| crystal | functional | energy change from the start [eV] |
|---|---|---|
| Si: silicon with 1 N and 2 Si added, structure ad9473 | PBEsol | -0.50 |